Simulation summary

According to r2SCAN, rhombohedral BeHg<sub>3</sub>TeS<sub>3</sub> in R3m (remark: without LO-TO splitting) has a highest-frequency Γ mode without LO–TO splitting of 507 cm⁻¹.